Q: What does r²SCAN give for ZrTiGa in P4/nmm?
A: The Ti quadrupolar coupling magnitude is 16.6 MHz, the highest pure quadrupole resonance frequency of titanium is 3.55 MHz, the electric field gradient V_zz at Ga is -2.08 ×10²¹ V/m², the EFG asymmetry (Ga) is 0.00, the Ga quadrupolar coupling magnitude is 8.60 MHz and the highest pure quadrupole resonance frequency of gallium is 4.30 MHz.

Task: estimate the r²SCAN result for GaYSi in P6₃/mmc.
Answer: number of electrons in occupied 4d states per Y atom 2.3, barycentre of the filled part of the Y 4d band referenced to the Fermi energy -2.69 eV, number of electrons in occupied 4s states per Ga atom 0.9, barycentre of the filled part of the Ga 4s band referenced to the Fermi energy -8.54 eV, number of electrons in occupied 4p states per Ga atom 2.3 and barycentre of the filled part of the Ga 4p band referenced to the Fermi energy -4.23 eV